gas-phase reaction TeI2 + NH3 → TeI(NH2) + HI / ωB97M-V//PBE0-D3(BJ) (remark: not checked against measurements) / reaction enthalpy at 298 K: 80.3 kJ mol⁻¹ / G(products) − G(reactants) at 298 K and 1 bar: 80 kJ mol⁻¹ / G(products) − G(reactants) at 500 K and 1 bar: 79 kJ mol⁻¹ / G(products) − G(reactants) at 700 K and 1 bar: 77 kJ mol⁻¹
gas-phase reaction SiH2Br2 → SiHBr2 + H / r²SCAN-D4//PBE0-D3(BJ) (remark: not checked against measurements) / reaction enthalpy at 298 K: 354.0 kJ mol⁻¹
gas-phase reaction PH2Cl → PH + HCl / CCSD(T)//PBE0-D3(BJ) (remark: not checked against measurements) / reaction enthalpy at 298 K: 207.8 kJ mol⁻¹
gas-phase reaction Al(N(CH3)2)2(CH3) → Al(N(CH3)2)2 + CH3 / CCSD(T)//PBE0-D3(BJ) (remark: not checked against measurements) / reaction enthalpy at 298 K: 350.4 kJ mol⁻¹
CuI + NH3 → CuH(NH2)I (gas phase, oxidative addition) / PW6B95-D3(BJ)//ωB97X-D3(BJ) (remark: the same calculation in ωB97M-V missed its lab check on transition metals' reaction enthalpies; a species has a lower, rearranged form; a species is a high-lying triplet, not what would really form) / enthalpy of reaction at 298 K: 211.5 kJ mol⁻¹
gas-phase reaction TaCl5 + H2O → TaCl4(OH) + HCl / ωB97M(2)//PBE0-D3(BJ) (remark: not checked against measurements) / reaction enthalpy at 298 K: -7.9 kJ mol⁻¹
gas-phase reaction Hf(CH3)2Cp2 → Hf(CH2)Cp2 + CH4 / PBE0-D3(BJ) (remark: not checked against measurements) / reaction enthalpy at 298 K: 172.9 kJ mol⁻¹ / Δ_rS(298 K, 1 bar): 131 J/(mol K)
gas-phase reaction CH3CHCHN(CH3)CH3 → CH3CHCHNCH3 + CH3 / RPBE//PBE0-D3(BJ) / reaction enthalpy at 298 K: 225.1 kJ mol⁻¹
gas-phase protolysis RhCp(CO)2 + N2H4 → Rh(NH2NH)(CO)2 + CpH / ωB97M-V//ωB97X-D3(BJ) (remark: this method missed its lab check on transition metals' reaction enthalpies) / enthalpy of reaction at 298 K: 93.4 kJ mol⁻¹ / free enthalpy of reaction Δ_rG at 100 °C and 1 bar: 90.8 kJ mol⁻¹ / free enthalpy of reaction Δ_rG at 200 °C and 1 bar: 89.8 kJ mol⁻¹ / free enthalpy of reaction Δ_rG at 300 °C and 1 bar: 88.8 kJ mol⁻¹ / free enthalpy of reaction Δ_rG at 400 °C and 1 bar: 87.8 kJ mol⁻¹
the gas-phase reaction Ru(EtCp)(dmpd) + H2 → Ru(dmpd)H + EtCpH, dmpd: 2,4-dimethylpentadienyl / ωB97M-V//PBE0-D3(BJ) (remark: not checked against measurements) / reaction enthalpy at 298 K: 300.2 kJ mol⁻¹ / G(products) − G(reactants) at 298 K and 1 bar: 274 kJ mol⁻¹ / G(products) − G(reactants) at 500 K and 1 bar: 257 kJ mol⁻¹ / G(products) − G(reactants) at 700 K and 1 bar: 240 kJ mol⁻¹
gas-phase reaction Si(CH3)3(NHSi(CH3)3) + Si(O)(OSiH3)3 → Si(CH2)(CH3)2(NHSi(CH3)3) + Si(OH)(OSiH3)3, second reactant: a molecular model of a non-bridging oxygen, which is an Si-O radical; surface modeled: silica / ωB97M-V//ωB97X-D3(BJ) (remark: not checked against measurements) / enthalpy of reaction at 298 K: -84.3 kJ mol⁻¹ / free enthalpy of reaction Δ_rG at 100 °C and 1 bar: -85.8 kJ mol⁻¹ / free enthalpy of reaction Δ_rG at 200 °C and 1 bar: -86.8 kJ mol⁻¹ / free enthalpy of reaction Δ_rG at 300 °C and 1 bar: -88.0 kJ mol⁻¹ / free enthalpy of reaction Δ_rG at 400 °C and 1 bar: -89.4 kJ mol⁻¹
the gas-phase reaction Al(N(CH3)2)2(acac) → Al(N(CH3)2)2(CH3) + CH3C(O)CHCO, acac: acetylacetonate / ωB97M-V//PBE0-D3(BJ) (remark: not checked against measurements) / reaction enthalpy at 298 K: 332.4 kJ mol⁻¹
gas-phase reaction Zr(NHEt)(NMe2)3 → Zr(NH2)(NMe2)3 + C2H4 / ωB97M-V//PBE0-D3(BJ) (remark: not checked against measurements) / reaction enthalpy at 298 K: 65.6 kJ mol⁻¹ / G(products) − G(reactants) at 298 K and 1 bar: 15 kJ mol⁻¹ / G(products) − G(reactants) at 500 K and 1 bar: -22 kJ mol⁻¹ / G(products) − G(reactants) at 700 K and 1 bar: -59 kJ mol⁻¹
gas-phase reaction Co(iPr-amd)3 + H2O → Co(OH)(iPr-amd)2 + HiPr-amd, iPr-amd: N,N'-diisopropylacetamidinato / ωB97M(2)//PBE0-D3(BJ) (remark: not checked against measurements; a ground state's spin is unsure) / reaction enthalpy at 298 K: 100.7 kJ mol⁻¹
gas-phase reaction ZnH(NHtBu) → ZnH(NH2) + Me2C=CH2 / ωB97M-V//PBE0-D3(BJ) (remark: not checked against measurements) / reaction enthalpy at 298 K: 60.3 kJ mol⁻¹ / G(products) − G(reactants) at 298 K and 1 bar: 9 kJ mol⁻¹ / G(products) − G(reactants) at 500 K and 1 bar: -27 kJ mol⁻¹ / G(products) − G(reactants) at 700 K and 1 bar: -62 kJ mol⁻¹
gas-phase reaction RuI3 + SiH4 → RuHI2 + SiH3I / PBE0-D3(BJ) (remark: not checked against measurements) / reaction enthalpy at 298 K: -1.7 kJ mol⁻¹ / entropy change of the reaction at 298 K and 1 bar: 18 J/(mol K)
gas-phase reaction Al(iPr-amd)3 + H2O → Al(OH)(iPr-amd)2 + HiPr-amd, iPr-amd: N,N'-diisopropylacetamidinato / r²SCAN-D4//PBE0-D3(BJ) (remark: not checked against measurements) / reaction enthalpy at 298 K: -10.2 kJ mol⁻¹
gas-phase reaction In(NiPr2)3 → In(NHiPr)(NiPr2)2 + propene / ωB97M-V//PBE0-D3(BJ) (remark: not checked against measurements) / reaction enthalpy at 298 K: 59.4 kJ mol⁻¹ / G(products) − G(reactants) at 298 K and 1 bar: 0.0 kJ mol⁻¹ / G(products) − G(reactants) at 500 K and 1 bar: -41 kJ mol⁻¹ / G(products) − G(reactants) at 700 K and 1 bar: -81 kJ mol⁻¹
gas-phase reaction SiH3Cl + NH3 → SiH3(NH2) + HCl / ωB97M-V//PBE0-D3(BJ) / reaction enthalpy at 298 K: 43.7 kJ mol⁻¹ / G(products) − G(reactants) at 298 K and 1 bar: 41 kJ mol⁻¹ / G(products) − G(reactants) at 500 K and 1 bar: 39 kJ mol⁻¹ / G(products) − G(reactants) at 700 K and 1 bar: 37 kJ mol⁻¹
gas-phase reaction TiCp2Me2 + H2 → TiCp2HMe + CH4 / ωB97M(2)//PBE0-D3(BJ) (remark: not checked against measurements) / reaction enthalpy at 298 K: -46.4 kJ mol⁻¹
gas-phase reaction SiBr2I2 → SiBr2 + I2 / rev-vdW-DF2//PBE0-D3(BJ) (remark: not checked against measurements) / reaction enthalpy at 298 K: 244.5 kJ mol⁻¹
gas-phase reaction As(OEt)3 + H2O → As(OH)(OEt)2 + EtOH / CCSD(T)//PBE0-D3(BJ) (remark: not checked against measurements) / reaction enthalpy at 298 K: 5.6 kJ mol⁻¹
gas-phase reaction Al(dmap)(CH3)2 → Al(dmap) + C2H6, dmap: 1-dimethylamino-2-propoxide / RPBE//PBE0-D3(BJ) (remark: not checked against measurements) / reaction enthalpy at 298 K: 124.1 kJ mol⁻¹
gas-phase reaction Si(CH3)3(OC(CF3)(CHC(CF3)(O))) → Hhfac + Si(CH2)(CH3)2, Hhfac: hexafluoroacetylacetone (enol) / r²SCAN+rVV10//PBE0-D3(BJ) (remark: not checked against measurements) / reaction enthalpy at 298 K: 291.1 kJ mol⁻¹